Calculated properties

Task: estimate the HSE06+D3(BJ) result for AsBi5 in Cm.
Answer: energy of formation 0.08 eV/atom

Task: estimate the PET-OMat-S+D3(BJ) (machine-learned potential) result for Li3S3SbSe in Cm.
Answer: transverse speed of sound in a polycrystal 2.122 km/s and elastic Debye temperature 254.3 K

Q: What does DFT (LDA) give for Al3AsBi4In2 in R3m?
A: The volume is 31.2 Å³/atom.

Task: estimate the DFT (LDA) result for Rb4Se3S in P3m1.
Answer: energy of formation -0.95 eV/atom

Task: estimate the DFT-r2SCAN result for Al2As2GaP in P3m1 (under 2 GPa).
Answer: lowest optical phonon at the zone centre (negative if imaginary) 64.30 cm⁻¹, mean lattice thermal conductivity at 300 K 39.96 W/(m K), lattice thermal conductivity across the c axis at 300 K 45.44 W/(m K), lattice thermal conductivity along the c axis at 300 K 29.00 W/(m K) and mean lattice thermal conductivity at 300 K with a single isotope of each element 40.49 W/(m K)

Q: What does vdW-DF-C09 give for tetragonal CHN (under 1.5 GPa)?
A: The lowest optical phonon at the zone centre (negative if imaginary) is 286.7 cm⁻¹.

Q: What does DFT-r2SCAN give for AlAsIn3P3 in Amm2 (biaxially strained by +2.4% in the (010) plane)?
A: The lowest optical phonon at the zone centre (negative if imaginary) is 55.94 cm⁻¹.

Task: estimate the GW (G0W0 from PBEsol) result for FeIn in Pm-3m.
Answer: calculated band gap 0.00 eV

Q: What does PET-OMAD-S (machine-learned potential) give for MgCd4SSe4 in Imm2?
A: The volume is 27.0 Å³/atom.

Q: What does DFT-HSE06 give for CuSnY in P63mc?
A: The lowest optical phonon at the zone centre (negative if imaginary) is 100.6 cm⁻¹.

Q: What does DFT-HSE06 give for MgS2Zn in P-4m2 (biaxially strained by +1% in the (001) plane)?
A: The calculated band gap is 3.63 eV.

Task: estimate the BEEF-vdW result for RbNaZnS2 in C2/c.
Answer: mean electron mass 0.28 m_e

Q: What does optB88-vdW give for C3GeSi4 in P-43m ((001) biaxial strain, ε_∥ = +1.6%, ε_⊥ = 0)?
A: The lowest optical phonon at the zone centre (negative if imaginary) is 216.5 cm⁻¹.

Task: estimate the DFT-PBEsol result for Fr4ZnAsP in R3m (remark: doubtful).
Answer: static permittivity 10.1

Q: What does PBEsol+U give for Gd4O4SSe in C2/m?
A: The largest spin moment on one atom is 6.852 μB.

Q: What does MACE-MPA-0 (machine-learned potential) give for LiAgB2O4 in I-4?
A: The bulk modulus is 179 GPa.

Task: estimate the rVV10 result for ZnTlF6 in P-1 (remark: doubtful: it relaxed to a cell whose proportions differ from the given one's by over 8%).
Answer: lowest optical phonon at the zone centre (negative if imaginary) 106.3 cm⁻¹

Task: estimate the DFT-r2SCAN result for CuRu4Ti3 in Pmmm (at the lattice parameters of Ti3Ru4Al).
Answer: mean distance to the nearest neighbour 2.606 Å and mean distance from the Cu site to its 8 nearest neighbours 2.639 Å

Q: What does DFT-r2SCAN give for CuP2PdSr2 in P-6m2?
A: The energy of formation is -1.05 eV/atom.

Q: What does DFT-PBEsol give for Cd3O4Sr in Pm-3m?
A: The volume is 13.8 Å³/atom.

Q: What does DFT-r2SCAN give for Sc2NbSi2 in P4/mbm?
A: The density is 4.422 g/cm³, the mean distance to the nearest neighbour is 2.609 Å, the lattice constant a is 6.893 Å, the lattice constant c is 3.778 Å and the mean distance from the Sc site to its 6 nearest neighbours is 2.788 Å.

Q: What does DFT-PBEsol give for CdSeTeZn in R3m (at the lattice parameters of HgZnSeTe) (remark: without LO-TO splitting)?
A: The top optical phonon is 181 cm-1.

Q: What does HISS give for AgPtZr in I4mm (at the lattice parameters of TiPtAg)?
A: The density of states within about 0.2 eV of the Fermi level is 0.251 states/eV per atom and the mean Fermi velocity is 7.405 10⁵ m/s.

Task: estimate the SevenNet-l3i5 (machine-learned potential) result for BiEr2N2 in I4/mmm.
Answer: energy of formation -0.89 eV/atom